Computed values

Sc3SbTe6, nanosheet by DFT-PBE (remark: doubtful: the cell and its end members may not have kept one structure) → alloy formation energy referenced to the corresponding Sc2Te3 and Sb2Te3 sheets -3.557 meV/atom